DFT results

Task: estimate the r2SCAN result for AgIn2 (space group Fm-3m).
Answer: electronic DOS at the Fermi energy 0.34 per eV per atom

Task: estimate the r2SCAN result for Ni2RhZnN (nickel rhodium zinc nitride) (space group P4/mmm).
Answer: electronic DOS at the Fermi energy 0.76 per eV per atom